DFT results

[HISS] monoclinic In₄AlCu₃Ni₂ [#8] (remark: doubtful: it includes the strain energy of another functional's geometry): Ni₂Cu₃Al₅–Ni₂Cu₃In₅ mixing energy (Cm endmembers as reference) = 4.311 meV/atom